DFT results

| compound | symmetry | case | theory | result |
|---|---|---|---|---|
| ZnCdIn4Se8 | C2 | - | DFT-PBEsol | atomic volume 27.3 Å³/atom |
| Al3CoN | R3m | - | DFT-PBE | average DOS within approximately ±0.2 eV of the Fermi level 0.678 states/eV per atom; spin polarization near the Fermi level -35.89 %; maximum local spin moment 0.581 μ_B |
| FeCoGeSi | P21 | - | PET-OMat-S (machine-learned potential) | G_VRH 93.75 GPa; isotropic Young's modulus in the Voigt–Reuss–Hill (VRH) scheme 238.9 GPa; ν_H 0.274; longitudinal sound speed in the polycrystalline material 6.285 km s⁻¹; polycrystalline shear wave velocity 3.506 km s⁻¹; Debye temperature from elastic wave velocities 511.5 K |
| Ga4TeSeS2 | P3m1 | - | PET-OMAD-S+D3(BJ) (machine-learned potential) | atomic volume 22.7 Å³/atom |
| Sn2SSe2Te | P3m1 | -1% biaxial strain in the (0001) plane | PBE+D3(BJ) | average DOS within approximately ±0.2 eV of the Fermi level 0.229 states/eV per atom; strain-induced change in total energy 1.798 meV atom⁻¹; half-trace of the in-plane stress tensor (compression negative) -1.039 GPa |
| HgZnSeTe | R3m | - | DFT-PBE | formation enthalpy -0.32 eV per atom |
| KNaAl2Te4 | I422 | -3% uniaxial strain along [001] | DFT-PBEsol | lowest ω_opt(Γ) (< 0 if imaginary) 46.26 cm-1 |
| ordered Ga0.25Al0.75N | Cm | - | DFT-PBE | a-axis length 11.53 Å; lattice parameter b 3.150 Å; length of lattice vector c 5.453 Å; density 3.931 g/cm^3; mean nearest-neighbour distance 1.909 Å; conventional unit-cell parameter β 118.2 deg |